Simulation summary

Formula & Space group & Method & Electron occupation of the 5d subshell per platinum atom & Mean energy of the filled platinum 5d states measured from the Fermi level [eV] & Electron occupation of the 4d subshell per silver atom & Mean energy of the filled silver 4d states measured from the Fermi level [eV] & Electron occupation of the 4s subshell per arsenic atom & Mean energy of the filled arsenic 4s states measured from the Fermi level [eV] \\
\hline
AgPt$_{5}$As & P4/mmm & r²SCAN & 9.0 & -2.99 & 9.8 & -4.16 & 1.6 & -12.66 \\